First-principles data

We ran DD-r²SCAN on Pb(Si) in α-quartz silica (P3_221, No. 154) (net spin moment: 1 μB for charge -1, 0 μB for charge -2) and found that its (-/2-) charge transition level above the VBM is 6.73 eV and its (-/2-) charge transition level below the CBM is 3.85 eV.
When Na(i) in alpha-tin monoxide (P4/nmm, No. 129) is calculated with HSE06 + a hydrogenic model with r²SCAN's band mass (remark: an unsure finite-size correction; a lower state may be missing; this method missed its lab check), the (+/0) charge transition level above the VBM is 0.33 eV and the (+/0) charge transition level below the CBM is 0.01 eV.
When P on O's site in MgO (Fm-3m) is calculated with r²SCAN with HSE06 band edges (remark: the host's gap may be too narrow; this method missed its lab check), the (+/0) charge transition level above the VBM is 2.32 eV, the (+/0) charge transition level below the CBM is 4.22 eV, the (0/-) charge transition level above the VBM is 3.34 eV and the (0/-) charge transition level below the CBM is 3.20 eV.
We ran hybrid DFT (HSE06) on Ti(i) in fluorite calcium fluoride (remark: a lower state may be missing; the guest may have taken a host atom's site; less sure for a partly filled d or f shell; the host's gap may be too narrow; this method missed its lab check) and found that its (4+/3+) charge transition level above the VBM is 2.87 eV, its (4+/3+) charge transition level below the CBM is 6.58 eV, its (3+/2+) charge transition level above the VBM is 3.93 eV and its (3+/2+) charge transition level below the CBM is 5.51 eV.